Calculated properties

Q: What does rev-vdW-DF2//r2SCAN+rVV10 give for the ligand transfer F* + SnCl4 → Cl* + SnFCl3, which hands Cl to a top Zn atom (originally bonded to 5 F) on (110) ZnF2 (1.65 nm² cell) (remark: r2SCAN+rVV10 missed its lab check on barriers; a higher saddle may lie on the way; the product has a lower form)?
A: The largest cumulative energy rise from any state to a later one on the reaction and desorption pathway is 1.80 eV.

Task: estimate the harmonic transition-state theory on RPBE//rev-vdW-DF2 result for I atom transfer from adsorbed AlH2I to the Al-terminated NiAl(100) surface, leaving AlH2*.
Answer: base-10 logarithm of the forward reaction rate constant in s⁻¹ at 200 °C 11.5, base-10 logarithm of the forward reaction rate constant in s⁻¹ at 300 °C 11.6, base-10 logarithm of the forward reaction rate constant in s⁻¹ at 400 °C 11.7, base-10 logarithm of the per-site reverse rate constant in s⁻¹ at 300 °C and unit coverages 7.1 and log10 of the reaction probability per incident gas molecule at 300 °C 0.0

Task: estimate the r2SCAN molecular dynamics result for one impact of a neutral 5 eV Cl atom on uncovered Ru(0001) substrate (incident along the normal, aimed at a point 0.1 Å from the highest Ru atom, on a line that passes 0.10 Å from Ru at the top and 1.48 Å from Ru 2.0 Å below the top, slab at 0 K, depths below the host's highest atom, negative above it) (remark: one trajectory, not a mean).
Answer: net potential-energy increase ΔE_p after 75.5 fs 0.81 eV, net potential-energy increase ΔE_p after 101.3 fs 2.34 eV, net potential-energy increase ΔE_p after 181.7 fs 1.98 eV, net potential-energy increase ΔE_p after 262.1 fs 0.86 eV, net potential-energy increase ΔE_p after 334.1 fs -0.77 eV and net potential-energy increase ΔE_p after 392.2 fs -1.18 eV

Task: estimate the r2SCAN on HSE06 geometries result for a defect pair of As-site O and Ga-site Si in zincblende GaAs [F-43m] (charge +1, spin 1/2, about C1 symmetry, nucleus: O with 1 Si at 1.62 Å and 1 Ga at 1.98 Å, part of the defect, 3.08 Å from the atom with the most spin) (remark: this charge is never the stable one; in a test radical the isotropic part was over 25% off the all-electron value).
Answer: ¹⁷O hyperfine coupling (A_xx + A_yy + A_zz)/3 -89.6 MHz and anisotropic ¹⁷O hyperfine coupling constant b (A∥ = a + 2b) -4.73 MHz

Q: What does PBEsol on r2SCAN geometries give for vacancy-mediated Cu diffusion in NiSi2 [Fm-3m] (on Ni's site, paired with a vacancy of Ni) (remark: not checked against measurements)?
A: The E_b(solute–vacancy), with E_b > 0 for attraction is 0.11 eV.

Task: estimate the PBEsol ΔSCF on r2SCAN+rVV10 geometries result for a C atom (bonded to N and 2 C, and to Pt of the surface) of intact adsorbed aniline on adsorbate-free Pt (111) facet (coverage 0.94 per nm²) (remark: not checked against measurements).
Answer: core-level C 1s binding-energy shift (relative to C bonded to N and 2 C in gaseous aniline, after adding the adsorbate-free surface's work function) 0.03 eV

Q: What does r2SCAN+rVV10 give for the band of the twist of CH2 bonded to C and O (the higher in wavenumber of 2 such; one mode per cell) at the reacting site after the step O-HfCl3* + glycol → O-HfCl2(OCH2CH2OH)* + HCl (earlier: HfCl4 binds at O-H and loses Cl as HCl) on alpha-cristobalite SiO2 (101) surface carrying 4.9 × 10¹⁴ single silanols/cm² (1.6 nm² cell) (remark: the product may have lower forms)?
A: The contribution of the assigned motion to the band is 78 %.

Task: estimate the rev-vdW-DF2 result for Zr(CH3NCH2) on aluminum-terminated D0₂₃-structured ZrAl3(110).
Answer: Zr–N bond length in the adsorbate 2.23 Å and C–N bond length in the adsorbate 1.46 Å

Task: estimate the r2SCAN meta-GGA result for Zr on Hf's site next to interstitial Cu in monoclinic HfO2 [P21/c] (in its lowest form at each charge) (remark: not checked against measurements).
Answer: relaxation volume at charge +1, Fermi level at the top of the valence band 6.6 Å³, charge-state +1 relaxation volume, Fermi level pinned to the conduction band edge 7.4 Å³, strain derivative of the defect formation energy, dE_f/dε, for biaxial tension in the (001) plane, q = +1, E_F at the VBM -118 meV/% and formation energy strain slope, uniaxial tension ∥ [100], q = +1, E_F − E_VBM = 0 -9 meV/%

Task: estimate the binary-encounter-Bethe (BEB) theory on Hartree-Fock orbitals with an ωB97M-V threshold result for gaseous SbH2(SH) (name: dihydrido(sulfanyl)antimony) (remark: this method missed its lab check).
Answer: maximum total EI cross section 9.76 Å²

Task: estimate the r2SCAN meta-GGA result for the B_i-N_i defect pair in Mo [Im-3m] (108-site supercell) (remark: not checked against measurements; the interaction reaches far, so further shells and periodic images may matter; only an order of magnitude, with no vibrational entropy).
Answer: base-10 logarithm of the mass-action constant for pair formation at 100 °C (dilute solution, concentrations per host atom) 6.3 and base-10 logarithm of the mass-action constant for pair formation at 400 °C (dilute solution, concentrations per host atom) 3.8

Q: What does LAK on r2SCAN geometries give for heavily beryllium-doped InAlP2 (P-4m2) with 12.5% indium-site substitution (1.4×10²¹ cm⁻³) (ordered alloy, periodic array of neutral dopants, at the undoped r2SCAN lattice, no spin-orbit coupling) (remark: the same calculation in HSE06 missed its lab check)?
A: The hole optical mass from rigid-band filling of the pure host to the same carrier concentration is 0.733 m_0 and the unscreened free-carrier plasma energy from rigid emptying of the undoped host's valence bands to the same hole concentration is 1.60 eV.

Task: estimate the HSE06 hybrid DFT result for interstitial H near the interface of Al2O3 on 4H-SiC(0001) (0.4 Å into the amorphous Al2O3 from interface 2, the C face, (000-1), of 4H-SiC against Al2O3, bonded to 1 C at charge +1, bonded to 1 C at charge -1, Fermi level at the VBM of 4H-SiC, against H2 molecules) (remark: one site in one model; the H stays a proton, with its electrons on the stack's own atoms; not checked against measurements).
Answer: formation energy of the defect with charge q = 0 1.03 eV

Task: estimate the r2SCAN meta-GGA result for ZrO2 [P21/c] (baddeleyite structure, axes a < b < c, β = 99°, in shear on (110) along [00-1], other stresses relaxed).
Answer: strain energy at 1.4% shear strain 0.6 meV atom⁻¹, strain energy at 3.5% shear strain 3.6 meV atom⁻¹, strain energy at 7% shear strain 14.0 meV atom⁻¹, strain energy at 8.8% shear strain 21.6 meV atom⁻¹, strain energy at 10.5% shear strain 30.4 meV atom⁻¹ and strain energy at 11% shear strain 32.8 meV atom⁻¹

Q: What does LC-ωPBE-D3(BJ)/SMD//B3LYP-D4 give for aq. ClO⁻ oxidation of SiHF2-SiH3 (Si-Si bond, Si cluster model) (3 further explicit waters, etchant at 1 mol/L, multistep oxidation) (remark: this method missed its lab check; the vibrations don't confirm a saddle)?
A: The Gibbs free energy change at 25 °C from the separated reactants to transition state 1 (Si-O bond-forming step) is 33.4 kJ/mol.

Q: What does HSE06 hybrid DFT give for antisite Al on the N sublattice in wurtzite AlN [P63mc] (net spin 2 μB at charge 0 and 1 μB at charge -1) (remark: such values missed their lab check)?
A: The luminescence band width at 0 K for capture of an electron by the defect with charge 0 is 0.48 eV and the spectral width of the emission at T = 0 K (h⁺ capture, initial q = -1) is 0.49 eV.

Task: estimate the CCSD(T)//ωB97X-D3(BJ) result for the gas-phase dissociative electron attachment e⁻ + FeCpCl → FeCl⁻ + Cp (remark: not checked against measurements).
Answer: thermochemical onset at 0 K 2.39 eV

Task: estimate the HSE06 hybrid DFT result for Al on Zr's site next to Si on Hf's site in HfZrO4 [Pc] (polar orthorhombic phase, Hf and Zr in alternate (001) planes, charge 0, spin 1/2, about C1 symmetry, nucleus: Zr with 7 O at 2.03 to 2.33 Å, 3.58 Å from the atom with the most spin) (remark: a lower, rearranged state exists; the isotropic part is numerically unsure by about 3 MHz; the isotropic part lacks core polarization).
Answer: ⁹¹Zr isotropic hyperfine coupling constant 2.82 MHz

Q: What does PBEsol with spin-orbit coupling give for AlGaSSe2 in a single α-In2Se3-type layer with bottom-up stacking Se, Al, S, Ga, Se (the polar form is the one with its fourfold metal below, in the reversed form with its fourfold metal above, on the polar form's lattice) (remark: not checked against measurements)?
A: The VB edge position at Γ relative to E_vac on the upper side is -4.564 eV and the conduction band minimum at Γ relative to the top vacuum level is -3.432 eV.

Q: What does rev-vdW-DF2 give for Al-terminated RuAl(100) with one Al atom in the surface plane replaced by Sc?
A: The height of Sc relative to the top atomic plane of the clean surface is 0.29 Å, the Sc displacement from the ideal lattice site is 0.29 Å, the minimum Sc–Ru interatomic distance is 2.61 Å, the minimum Sc–Al interatomic distance is 3.05 Å, the Bader charge of the scandium atom is 1.29 e and the maximum host-atom displacement is 0.05 Å.

Task: estimate the ωB97M-V//ωB97X-D3(BJ) result for the gas-phase abstraction reaction of H atoms with CoH(PF3)4 to give Co(PF3)4 and H2 (remark: this method missed its lab check on transition metals' reaction enthalpies).
Answer: 298 K reaction enthalpy -150.4 kJ/mol, Δ_rG(100 °C, 1 bar) -164.5 kJ/mol, Δ_rG(200 °C, 1 bar) -168.1 kJ/mol, Δ_rG(300 °C, 1 bar) -171.5 kJ/mol and Δ_rG(400 °C, 1 bar) -174.9 kJ/mol

Task: estimate the rev-vdW-DF2//r2SCAN+rVV10 result for the reaction O-Ti(NMe2)3* + O → O-Ti(NMe2)2(NMeCH2)* + OH (hydrogen abstraction by a radical; following O-H* + Ti(NMe2)4 → O-Ti(NMe2)3* + HNMe2; the grafted Ti is bonded to one O of the surface) on anatase TiO2(001) ALD starting surface with 4.7 terminal hydroxyls (OH) per nm² (1.28 nm² cell) (remark: not checked against measurements; its electronic state is in doubt; the starting surface has a lower form).
Answer: energy of reaction between isolated reactants and isolated products -1.63 eV

Q: What does LAK on r2SCAN geometries give for an In atom (bonded to 6 O; 3.65 Å from the defect) at interstitial H (charge -1; as a hydroxyl; nearest metals Ga at 2.3 Å, Ga at 2.8 Å, Ga at 2.8 Å, Ga at 2.8 Å and Ga at 3.2 Å) in amorphous In-Ga mixed oxide with a molar In-to-Ga ratio of 1:5 (remark: such values missed their lab check, which had only other elements; a learned potential made the glass; the structure isn't a minimum in HSE06; metals trap two of the electrons, and in HSE06 such forms are almost never as stable as charge +1)?
A: The nuclear quadrupole interaction constant C_Q(¹¹⁵In) is 154 MHz.

Q: What does r2SCAN meta-GGA give for interstitial O2 in amorphous Ga-Zn-O (Ga:Zn = 1:1) (at a site beside a void where it rests at charge 0 as a triplet O2 molecule, with O bonded to Zn at 2.36 Å, and O bonded to no metal, Fermi level at the conduction band minimum, against O2 gas) (remark: a learned potential made the glass; not checked against measurements, and a related check on crystals missed; without dispersion; one site in one model)?
A: The formation energy at charge 0 is 0.40 eV, the formation energy at charge -1 is -0.38 eV and the formation energy at charge -2 is -0.92 eV.

Task: estimate the r2SCAN+rVV10 result for wurtzite AlN with Sr on 12.5% of the cation sites and Ti on 12.5% of the cation sites (stress-free, one quasi-random Al36Sr6Ti6N48 cell, uniform polarization reversal through the layered hexagonal structure) (remark: not checked against measurements).
Answer: ΔE_sw (switching barrier) 216.4 meV per formula unit, ΔE between final and initial polarization states, E_final − E_initial, with dopants kept on their original sites -5.2 meV per formula unit and switched charge density along c divided by two (P_s) 123.0 μC cm⁻²

Q: What does r2SCAN+rVV10 give for the reaction Si-C + H2S → Si-SH + H-C of one molecule with one Si-C bond in hydrogenated amorphous silicon carbide (SiC:H) with 42% H (modelled as Si40C44H60) (at one 1.9 Å bond picked for a low transition state, with the attacked Si bonded to 4 C, and the leaving C to 4 Si at angles of 84°, 104° and 136° to the bond, at the transition state) (remark: the glass is a bond-switching model)?
A: The Bader charge on the attacked Si atom is 2.63 e, the Bader charge on the leaving C atom is -2.07 e, the Bader charge on the S atom of the molecule is -0.48 e and the q_Bader(transferred H) is -0.05 e.

Q: What does RPBE ΔSCF on r2SCAN+rVV10 geometries give for a C atom (in C5H12AlO; bonded to 3 H and Al) of reacted AlMe2(OiPr) (split into C5H12AlO (on Ta) and H (on Ta)) on adsorbate-free Ta (110) facet (coverage 0.81 per nm²) (remark: its lab check passed, but had no case like this; other products may be lower; a charge-transfer final state, so the main line may lie higher)?
A: The C 1s core-level binding energy relative to E_F (calibrated against one experimental peak) is 283.81 eV.

Q: What does rev-vdW-DF2 give for an ordered monolayer of the alcohol C10H5F17O (R-OH → RO* + H*, R = 1H,1H,2H,2H-perfluorodecyl, H* on a surface anion) on bare wurtzite ZnO(10-10) (2.39 molecules per nm², 2 per cell) (remark: this kind of calculation missed its lab check; protons moved, so the layer isn't quite the equation's product)?
A: The SAM thickness (uncoated surface's top atom to molecules' top atom, H atoms excluded) is 10.3 Å.

Task: estimate the binary-encounter-Bethe (BEB) theory on Hartree-Fock orbitals with an ωB97M-V threshold result for gaseous BMe2(acac) (name: (acetylacetonato)dimethylborane) (remark: this method missed its lab check).
Answer: maximum total EI cross section 21.0 Å²

Task: estimate the B2GP-PLYP-D3(BJ)//ωB97X-D3(BJ) result for the gas-phase dissociative electron attachment e⁻ + LaH(iPr)2 → LaH(iPr) + iPr⁻ (remark: not checked against measurements).
Answer: thermochemical onset at 0 K 2.86 eV

Q: What does PBEsol on rescaled r2SCAN geometries give for a free-standing 2.34 nm thick (001) film of TaAs [I41md] (16 atomic layers, unlike faces with the top one Ta-terminated, 300 K, current along the more conductive in-plane <100> axis) (remark: not checked against measurements; a lower magnetic state may have been missed; the relaxation wasn't fully converged)?
A: The conductance per unit width in the ballistic limit (Fermi energy shifted by -0.2 eV) is 11.3 G₀/nm, the conductance per unit width in the ballistic limit (Fermi energy shifted by -0.1 eV) is 10.7 G₀/nm, the conductance per unit width in the ballistic limit (Fermi energy shifted by +0.1 eV) is 6.88 G₀/nm and the conductance per unit width in the ballistic limit (Fermi energy shifted by +0.2 eV) is 6.01 G₀/nm.

Q: What does harmonic transition-state theory on r2SCAN+rVV10//rev-vdW-DF2 give for Cl loss from SiCl4* to give SiCl3* and Cl* on the Si-terminated (110) facet of Mo3Si already carrying 16.3 O adatoms per nm² (1.35 nm² cell) (remark: the same calculation in rev-vdW-DF2 missed its lab check on clean surfaces' barriers; the barrier may be too high, as the path starts above the reactants' lowest state; the surface itself rearranges; counts from the reactant's rearranged layer; the top may be too high, as its layer is in a higher form than the reactant's; the search may have missed a lower arrangement of the layer; may include a further rebuilding of the surface; the barrier may be too low, as DFT didn't follow the whole path; a lower path may have been missed; may be too fast, as any rise to the separated fragments isn't counted)?
A: The common logarithm of the reaction probability per surface collision from the gas phase at 300 °C, layer blocking not included is -12.8.